Simulation summary

PbSe (space group P63mc) | r²SCAN+rVV10 | effective mass of conduction electrons within the a–b plane 0.21 m₀ | electron effective mass along [001] 0.15 m₀ [experiment: PbSe (Fm-3m): electron mass 0.07 m_e (300 K); PbSe (NaCl type, Fm-3m): electron mass 0.3 m_e (300 K, density-of-states)]
Tl2B2Se7 (space group C2/c) | r²SCAN+rVV10 | m_e* at 3° from [101] 0.31 m₀ | m_e* at 13° from [10−1] 4.2 m₀ | electron mass parallel to the b-axis 7.4 m₀
Ba2MnAs2O8 (space group P21/c) | r²SCAN+U | m_e* at 12° from [10−1] 0.43 m₀ | CB effective mass m_e* at 27° from the a* direction 0.46 m₀ | electron mass parallel to the b-axis 0.48 m₀
CrNaBr4 (space group C2/m) | r²SCAN+U+rVV10 | electron mass parallel to the b-axis 0.82 m₀ | electron effective mass m_e* along the a direction 3.7 m₀
Na2Mn3O7 (space group P-1) | r²SCAN+U | electron m* at 12° relative to the c axis 1.8 m₀ | m_e* at 21° from [111] 2.2 m₀ | m_e* at 12° from [1−10] 3.3 m₀
MnLi4Cl6F (space group I-4m2) | r²SCAN+U | effective mass of conduction electrons within the a–b plane 1.1 m₀ | electron effective mass along [001] 1.3 m₀
Rb3Tm2BiS6 (space group C2/m) | r²SCAN+rVV10 | electron effective mass along a direction 17° from the reciprocal axis c* 0.57 m₀ | electron mass parallel to the b-axis 0.65 m₀ | effective electron mass at 17° to the a direction 0.77 m₀
PF5 (space group I4/m) | r²SCAN+rVV10 | effective mass of conduction electrons within the a–b plane 1.1 m₀ | electron effective mass along [001] 0.66 m₀
PbBaCs2Sb2 (space group Pmc21) | r²SCAN+rVV10 | electron effective mass m_e* along the a direction 0.17 m₀ | electron effective mass along [001] 2.0 m₀ | electron mass parallel to the b-axis 3.0 m₀
Hg2PBrCl (space group C2/m) | r²SCAN+rVV10 | electron effective mass along a direction 9° from the reciprocal axis c* 0.28 m₀ | electron mass parallel to the b-axis 0.33 m₀ | effective electron mass at 9° to the a direction 0.39 m₀
In2LiNaCl4 (space group P1) | r²SCAN+rVV10 | effective mass of electrons at an angle of 9° to the crystallographic b axis 0.16 m₀ | CB effective mass m_e* at 4° from the a* direction 0.73 m₀ | electron effective mass along a direction 9° from the reciprocal axis c* 1.0 m₀
NbTaCe2N6 (space group P21/c) | DFT-r2SCAN | electron mass parallel to the b-axis 0.26 m₀ | effective electron mass at 4° to the a direction 0.73 m₀ | electron effective mass along a direction 4° from the reciprocal axis c* 1.4 m₀
Sr2Ge2S5 (space group P21/c) | DFT-r2SCAN | electron effective mass along a direction 17° from the reciprocal axis c* 0.55 m₀ | electron mass parallel to the b-axis 1.1 m₀ | effective electron mass at 17° to the a direction 2.1 m₀
TiNpI6 (space group P-31m) | r²SCAN+U+rVV10 | effective mass of conduction electrons within the a–b plane 6.6 m₀ | electron effective mass along [001] 2.1 m₀
C8H16HgMnN12S8 (space group I-4) | r²SCAN+rVV10 | electron effective mass along [001] 1.6 m₀
SrB2F8 (space group C2/m) | DFT-r2SCAN | electron m* at 8° relative to the c axis 0.64 m₀ | electron mass parallel to the b-axis 0.83 m₀ | CB effective mass m_e* at 8° from the a* direction 0.86 m₀
V5O12 (space group C2) | r²SCAN+U | electron m* at 7° relative to the c axis 9.7 m₀ | electron mass parallel to the b-axis 14 m₀ | CB effective mass m_e* at 7° from the a* direction 40 m₀
RhK3Cl6 (space group P21/c) | r²SCAN+rVV10 | electron m* at 2° relative to the c axis 1.7 m₀ | electron mass parallel to the b-axis 2.2 m₀ | CB effective mass m_e* at 2° from the a* direction 6.1 m₀
GaInZnTe2Se2 (space group P1) | r²SCAN+rVV10 | m_e* at 18° from [01−1] 0.14 m₀ | m_e* at 23° from [1−10] 0.15 m₀ | electron effective mass along a direction 15° from the reciprocal axis c* 0.25 m₀
Al2CdBr6Cl2 (space group P-3) | r²SCAN+rVV10 | effective mass of conduction electrons within the a–b plane 0.53 m₀ | electron effective mass along [001] 0.57 m₀
PuAg2Br6 (space group P21/c) | r²SCAN+rVV10 | electron mass parallel to the b-axis 3.8 m₀ | effective electron mass at 15° to the a direction 38 m₀
CrAsSe3 (space group Pnma) | r²SCAN+rVV10 | electron mass parallel to the b-axis 0.20 m₀ | electron effective mass along [001] 0.86 m₀ | electron effective mass m_e* along the a direction 0.89 m₀
CrFeMgO4 (space group P4122) | r²SCAN+U | electron effective mass along [001] 13 m₀
C26H26O8 (space group P-1) | r²SCAN+rVV10 | electron effective mass m_e* along the a direction 2.0 m₀ | m_e* at 4° from [01−1] 43 m₀
La3Y5O12 (space group P1) | DFT-r2SCAN | m_e* at 19° from [011] 0.65 m₀ | m_e* at 20° from [110] 0.66 m₀ | m_e* at 6° from [101] 0.69 m₀
6H-perovskite ZnBa3Sb2O9 | DFT-r2SCAN | effective mass of conduction electrons within the a–b plane 0.33 m₀ | electron effective mass along [001] 0.34 m₀
V3Fe2ZnO11 (space group P-1) | r²SCAN+U | effective electron mass at 3° to the a direction 19 m₀ | conduction-band effective mass 13° off the ac-plane normal 41 m₀
Ba4RbP3O (space group I4/mcm) | r²SCAN+rVV10 | effective mass of conduction electrons within the a–b plane 0.84 m₀ | electron effective mass along [001] 3.9 m₀
K4SnO3 (space group Pbca) | DFT-r2SCAN | electron mass parallel to the b-axis 0.79 m₀ | electron effective mass m_e* along the a direction 0.99 m₀ | electron effective mass along [001] 5.5 m₀
C16H16O6 (space group P-1) | r²SCAN+rVV10 | m_e* at 18° from [10−1] 2.5 m₀ | effective electron mass at 20° to the a direction 6.7 m₀ | conduction-band effective mass 15° off the ac-plane normal 17 m₀
Co2NiRb2S4 (space group Fmmm) | DFT-r2SCAN | electron mass parallel to the b-axis 5.0 m₀ | electron effective mass m_e* along the a direction 5.4 m₀ | electron effective mass along [001] 17 m₀
MnPrGeO5 (space group P-1) | r²SCAN+U | electron m* at 5° relative to the c axis 1.1 m₀ | effective mass of electrons at an angle of 22° to the crystallographic b axis 5.2 m₀